Simulation summary

We ran GGA-PBEsol on Y4Ir7Pb6 (space group No. 229) and found that its DOS within ~0.4 eV of EF is 0.409 states/eV per atom.
We ran r²SCAN on SrCuSe2 (space group No. 63) ((001) in-plane biaxial strain of +1.2%) and found that its distance from copper to the furthest atom in its first coordination sphere is 2.427 Å and its out-of-plane strain normal to (001) is -0.562 %.
When CaMn2O5 (space group Pmmn) (+3% uniaxial strain along [001]) is calculated with PBEsol+DMFT, the calculated band gap Eg is 1.54 eV.
When CdGa2SnAs4 (space group No. 121) is calculated with HSE, the average volume per atom is 25.5 Å³ per atom.
We ran HSE on Zn2InBi2 (space group I4/mmm) and found that its average volume per atom is 27.0 Å³ per atom.
When K3Tl2AuO2Te (space group No. 115) is calculated with HISS, the calculated smallest valence-to-conduction band gap at the same k-point is 1.704 eV.
When SbAs3Te6 (space group No. 11) ((001) in-plane biaxial strain of +1.2%) is calculated with GGA-PBEsol (remark: doubtful: it relaxed to a cell whose proportions differ from the given one's by over 8%), the CBM effective mass is 0.14 m0.
When Fr2NaLiSe2 (space group P-4m2) is calculated with GGA-PBEsol, the bulk elastic modulus is 20 GPa.
We ran r2SCAN+SOC on Hf2NbGa (space group Cmcm) (on the lattice of Hf2NbAl) and found that its DOS within ~0.2 eV of EF is 0.813 states/eV per atom.
We ran GGA-PBEsol on Zr2CuAs2 (space group No. 194) (remark: without LO-TO splitting) and found that its highest optical phonon frequency at Γ is 302 cm-1.
We ran HSE06@PBE on SnGe2Si3N8 (space group No. 6) and found that its calculated smallest valence-to-conduction band gap at the same k-point is 4.029 eV.
We ran r²SCAN on KScSe2 (space group P4/mbm) and found that its average volume per atom is 28.6 Å³ per atom.
We ran HISS on MoNi7 (space group P-6m2) and found that its average volume per atom is 10.8 Å³ per atom.
We ran PET-MAD-S 1.6+D3(BJ) (machine-learned potential) on KCdInCl6 (space group No. 149) and found that its frequency of the lowest Γ-point optical mode (negative values denote imaginary frequencies) is 48.90 cm-1.
When scrutinyite (lead dioxide) (-1.6% axial strain in the [100] direction) is calculated with HSE12, the calculated smallest valence-to-conduction band gap at the same k-point is 0.461 eV.
When PbHgSe2 (space group No. 166) is calculated with PET-OMAD-S (machine-learned potential), the GH is 9.50 GPa, the polycrystalline Young's modulus (Hill) is 26.98 GPa, the relative energy vs. the P3m1 polymorph is 28.25 meV per atom, the Poisson's ratio from the Hill-averaged bulk and shear moduli is 0.421, the polycrystalline P-wave velocity is 2.739 km/s and the speed of sound (shear waves, polycrystal) is 1.013 km/s.
When La2PAs (space group No. 227) is calculated with BEEF-vdW, the calculated band gap Eg is 0.00 eV.
We ran GGA-PBEsol on K2NiF4-type calcium orthogermanate and found that its CBM effective mass is 0.43 m0.
When YNi4Cd (space group F-43m) (+1% biaxial strain in the (001) plane) is calculated with r²SCAN, the calculated band gap Eg is 0.00 eV.
We ran GGA-PBEsol on AlZn2SbO6 (space group No. 146) (cell parameters taken from ScZn2SbO6) and found that its c13 is 57.10 GPa, its c33 is 227.8 GPa, its c44 is 53.76 GPa, its Poisson's ratio from the Hill-averaged bulk and shear moduli is 0.274, its polycrystalline P-wave velocity is 6.289 km/s and its speed of sound (shear waves, polycrystal) is 3.511 km/s.
When silica (space group No. 164) is calculated with mBEEF, the E_onset (α = 10 μm⁻¹) is 8.776 eV, the reflectivity at 589 nm is 6.568 %, the real refractive index (589 nm) is 1.689, the imaginary refractive index (589 nm) is 0.000, the real refractive index (193 nm) is 1.817 and the imaginary refractive index (193 nm) is 0.000. Experiment gives SiO2 (quartz, P3121) a refractive index of 1.553 (at 589.3 nm, 293 K).
We ran r²SCAN on CuPTe3 (space group No. 136) and found that its average volume per atom is 27.8 Å³ per atom.
When MgCd3Zn2O6 (space group No. 8) is calculated with SCAN+rVV10, the calculated smallest valence-to-conduction band gap at the same k-point is 0.651 eV.
We ran r²SCAN on SrPdBr6 (space group R-3) and found that its bulk elastic modulus is 24 GPa.
We ran LDA on Ruddlesden-Popper barium orthostannate (space group No. 139) and found that its calculated band gap Eg is 2.93 eV.
When antiperovskite Ba3SnO (space group No. 221) ((001) in-plane biaxial strain of -3%) is calculated with PET-MAD-S 1.6 (machine-learned potential), the strain energy is 16.73 meV per atom and the mean biaxial stress (tension positive) is -2.886 GPa.
When Zr2CoNi3Ge3 (space group Amm2) (+2% biaxial strain in the (001) plane, other dimensions held) is calculated with PET-OMat-S (machine-learned potential), the strain energy is 12.51 meV per atom and the mean biaxial stress (tension positive) is 6.586 GPa.
When TiRuPt2Si5 (space group No. 156) (-0.75% axial strain in the [0001] direction) is calculated with r²SCAN, the average lateral strain is 0.273 %.
We ran GGA-PBEsol on BaSrTiRuO6 (space group No. 216) (+1.5% axial strain in the [111] direction) and found that its average volume per atom is 12.3 Å³ per atom.
When Rh5Al3 (space group Cmmm) (+2% biaxial strain in the (010) plane) is calculated with HSE, the DOS within ~0.2 eV of EF is 0.339 states/eV per atom, the strain energy is 12.54 meV per atom and the mean biaxial stress (tension positive) is 7.072 GPa.
When In3GaAs4 (space group No. 139) ((001) in-plane biaxial strain of -1.6%) is calculated with r²SCAN, the average volume per atom is 21.6 Å³ per atom.
When Hg3Se2Te (space group No. 157) is calculated with PET-OMAD-S (machine-learned potential), the c44 is 10.31 GPa, the Poisson's ratio from the Hill-averaged bulk and shear moduli is 0.378, the polycrystalline P-wave velocity is 2.771 km/s, the speed of sound (shear waves, polycrystal) is 1.227 km/s and the Debye temperature ΘD from the average sound velocity is 131.7 K.